## CdSbAs in R3m, no. 160
r2SCAN+rVV10 results
density: 6.95 g/cm³
energy above competing phases: 198 meV/atom
cohesive energy: 2.29 eV/atom
states at Fermi level: 0.399 per eV per atom

## Pd3B in Pnma, (001) surface
r2SCAN meta-GGA results
surface energy: 1.48 J/m²